Calculated properties

HSE gives the boron–boron complex (B_C–B_C) in 4H-SiC (4H polytype, charge +1, spin 1/2, on the quasi-cubic site of C and the quasi-cubic site of C, about C1 symmetry, nucleus: C with 4 Si at 1.88 to 1.90 Å, 3.24 Å from the atom with the most spin) (remark: probably depends on the cell's size) a principal ¹³C hyperfine value (smallest in size) of -0.86 MHz, a principal ¹³C hyperfine value (middle in size) of -0.88 MHz, a principal ¹³C hyperfine value (largest in size) of 15.4 MHz and a core-polarization part of the isotropic ¹³C hyperfine coupling of -6.14 MHz.
HSE predicts that chlorine on a lattice site in C in Fd-3m (charge 0, spin 3/2, about C2v symmetry, nucleus: C with 4 C at 1.52 to 1.55 Å, 2.3 Å from the atom with the most spin, mean of 2 alike) (remark: the ground state is unsure) has a principal ¹³C hyperfine value (smallest in size) of 8.25 MHz, a principal ¹³C hyperfine value (middle in size) of 8.44 MHz, a principal ¹³C hyperfine value (largest in size) of 10.7 MHz and a core-polarization part of the isotropic ¹³C hyperfine coupling of -0.39 MHz.